Simulation summary

Within r2SCAN, PtPd3Sc (space group C2/m) is found to have an average volume per atom of 16 Å^3/atom.
MnTl2GeF6 (space group Fm-3m) was studied in r2SCAN+U, where its average volume per atom equals 16 Å^3/atom.
C7H10O5 (space group P1) was studied in r2SCAN+rVV10, where its mean Bader effective charge QB of C equals 0.58 e, its mean Bader effective charge QB of H equals 0.18 e and its mean Bader effective charge QB of O equals -1.18 e.
PaCo3P (space group I4mm) was studied in r2SCAN, where its electron occupation of the 3p subshell per phosphorus atom equals 3.4 and its barycentre of the filled part of the P 3p band referenced to the Fermi energy equals -5.03 eV.
Mg6ZnGa2 (space group C2/m) was studied in r2SCAN, where its number of electrons per f.u. not assigned to any atom equals 0.42.
Within r2SCAN, RbLi4Cu3F12 (space group Im-3) is found to have a reflectivity at 450 nm of 7 %, a reflectivity at 550 nm of 9 %, a reflectivity at 633 nm of 8 % and a reflectivity at 650 nm of 8 %.
Within r2SCAN, strontium orthostannate (space group Cmce) is found to have a c-axis electron effective mass of 0.37 m_e, an effective electron mass in the a direction of 0.37 m_e and a me* along b of 0.51 m_e.
Within r2SCAN, ScZn2Si (space group P4/mmm) is found to have a shortest Sc–Si distance of 2.76 Å and a smallest zinc–zinc separation d_min of 2.76 Å.
Within r2SCAN, Rh4Zn3Si (space group I4/mmm) is found to have a shortest Rh–Si distance of 2.53 Å and a shortest Rh–Zn distance of 2.53 Å.
Re24Ti5 (space group I-43m) was studied in r2SCAN, where its Bader volume averaged over Ti sites equals 9.5 Å³ and its Bader volume averaged over Re sites equals 16.4 Å³.
Within r2SCAN, Hg6K (space group Pnma) is found to have an electron occupation of the 3p subshell per potassium atom of 6.0, a barycentre of the filled part of the K 3p band referenced to the Fermi energy of -15.34 eV, an electron occupation of the 5d subshell per mercury atom of 10 and a barycentre of the filled part of the Hg 5d band referenced to the Fermi energy of -7.31 eV.
Within r2SCAN, AlCuNa2F7 (space group Imma) is found to have a density of states effective mass for electrons of 7.3 m_e, a conduction-band effective DOS at room temperature of 4.9e+20 per cm³, an energy separation to the next conduction band of the same spin of 0.00 eV, an effective mass of holes of 5.0 m_e, a valence-band density-of-states effective mass of 7.3 m_e and a Nv at room temperature of 5e+20 per cm³.
HfScS3 (space group P21/m) was studied in r2SCAN, where its formation enthalpy equals -1.9 eV per atom.
Within r2SCAN, Na3EuC3O9 (space group Ama2) is found to have a calculated band-gap energy of 0.4 eV.
C15H15O2RuS (space group P-1) was studied in r2SCAN+rVV10, where its electron occupation of the 4d subshell per ruthenium atom equals 6.9, its occupied Ru 4d band center relative to the valence band maximum equals -2.94 eV, its electron occupation of the 1s subshell per hydrogen atom equals 0.6, its occupied H 1s band center relative to the valence band maximum equals -6.06 eV, its electron occupation of the 2p subshell per carbon atom equals 2.8 and its occupied C 2p band center relative to the valence band maximum equals -5.73 eV.
Within r2SCAN, AgRh2Mg8 (space group C2/m) is found to have an unscreened Drude plasma frequency ħω_p of 4.98 eV, a smallest principal value of unscreened ħω_p of 4.75 eV, a lowest bulk plasmon energy of 11.67 eV, a plasmonic figure of merit −ε′/ε″ at 633 nm of 0.35, a solar absorptance of an opaque sample of 32 % and a VLT (10 nm film) of 24 %.
IrRh2Te6 (space group C2/m) was studied in r2SCAN, where its rigidity modulus equals 48.7 GPa, its Young modulus equals 124 GPa, its Poisson ratio (ν) equals 0.27, its density equals 8.90 g/cm^3, its modulus of hydrostatic compression equals 85.5 GPa and its Ranganathan–Ostoja-Starzewski anisotropy index equals 0.51.
Sb5O10P (space group P212121) was studied in r2SCAN shifted to the HSE06 gap, where its refractive index at 589 nm for light polarized along a equals 2.19, its refractive index along the b axis at 589 nm equals 2.15 and its refractive index for 589 nm light polarised parallel to the c-axis equals 2.12.
Within r2SCAN, YbP2O6 (space group Cc) is found to have a formation enthalpy of -2.7 eV per atom.
Within r2SCAN, Zr2Ti5Co2Rh (space group P4/mbm) is found to have an absorptive part of the interband relative permittivity at 0.5 eV of 86, an absorptive part of the interband relative permittivity at 0.75 eV of 63, an absorptive part of the interband relative permittivity at 1 eV of 48, an absorptive part of the interband relative permittivity at 1.25 eV of 35, an absorptive part of the interband relative permittivity at 1.5 eV of 33 and an absorptive part of the interband relative permittivity at 2 eV of 25.
GaAu3La4 (space group Pmm2) was studied in r2SCAN, where its electron occupation of the 4s subshell per gallium atom equals 1.2, its barycentre of the filled part of the Ga 4s band referenced to the Fermi energy equals -5.86 eV, its electron occupation of the 4p subshell per gallium atom equals 2.2 and its barycentre of the filled part of the Ga 4p band referenced to the Fermi energy equals -1.36 eV.
NpCdCsSe3 (space group Cmcm) was studied in r2SCAN+rVV10, where its m(Np) equals 3.77 Bohr magnetons.
Within r2SCAN, Mn2Cr (space group P63/mmc) is found to have a partial DOS of Cr 3d states at EF per eV and Cr atom of 0.60 and a partial DOS of Mn 3d states at EF per eV and Mn atom of 0.45.
SnSr5Te6 (space group C2/m) was studied in r2SCAN+rVV10, where its energy offset between the first and second valence bands equals 0.21 eV.
TaNbSe (space group P4/nmm) was studied in r2SCAN+rVV10, where its electron occupation of the 5d subshell per tantalum atom equals 4.0, its barycentre of the filled part of the Ta 5d band referenced to the Fermi energy equals -2.23 eV, its electron occupation of the 4d subshell per niobium atom equals 4.3, its barycentre of the filled part of the Nb 4d band referenced to the Fermi energy equals -2.93 eV, its electron occupation of the 4p subshell per selenium atom equals 4.3 and its barycentre of the filled part of the Se 4p band referenced to the Fermi energy equals -4.89 eV.
Within r2SCAN, BiGdLi4O6 (space group C2) is found to have a density of states effective mass for electrons of 0.42 m_e, a conduction-band effective DOS at room temperature of 6.9e+18 per cm³, an energy separation to the next conduction band of the same spin of 2.74 eV, a ΔE from CBM to opposite-spin CBM of 0.04 eV, an effective mass of holes of 3.6 m_e and a valence-band density-of-states effective mass of 4.2 m_e.
Within r2SCAN+rVV10, copper selenite (space group C2/m) is found to have a me* of 4.10 m_e.
ZnCu8Y3 (space group R3m) was studied in r2SCAN, where its color coordinate L* equals 79, its a* value equals -1, its yellowness (b*) equals 5 and its C* (CIELAB color) equals 5.
NbNi4P16 (space group C2/c) was studied in r2SCAN, where its partial DOS of Nb 4d states at EF per eV and Nb atom equals 0.46, its partial DOS of Ni 3d states at EF per eV and Ni atom equals 0.49 and its partial DOS of P 3p states at EF per eV and P atom equals 0.19.
Mg17InAl11 (space group Cm) was studied in r2SCAN, where its density of states at the Fermi energy equals 0.31 per eV per atom.
C13H22B2N2Zn (space group P-1) was studied in r2SCAN+rVV10, where its shortest H–C distance equals 1.08 Å, its shortest H–B distance equals 1.21 Å, its shortest N–C distance equals 1.34 Å, its smallest carbon–carbon separation d_min equals 1.38 Å and its shortest H–Zn distance equals 1.76 Å.
MoAc2YO6 (space group P21/c) was studied in r2SCAN+U, where its density of states effective mass for electrons equals 2.2 m_e, its conduction-band effective DOS at room temperature equals 8e+19 per cm³, its energy separation to the next conduction band of the same spin equals 0.12 eV, its effective mass of holes equals 5.2 m_e, its valence-band density-of-states effective mass equals 7.0 m_e and its Nv at room temperature equals 4.7e+20 per cm³.